Simulation summary

Formula; System; Functional; Remark; d_min(O–Al) [Å]; d_max(O–Al) [Å]; Distance from surface O to the bonded Si atom of the adsorbate [Å]
clean α-Al2O3(0001); "surface O atom (bonded to 2 Al, and to Si of the adsorbate; 0.2 Å above the adsorbate-free surface's top heavy atom; one of 3 alike) beside reacted SiH2I2 (split into SiH (on O), H (on Al) and 2 × I (on Al)), adsorption density 0.73 nm⁻²"; r²SCAN+rVV10; other products may be lower; 1.86; 1.89; 1.65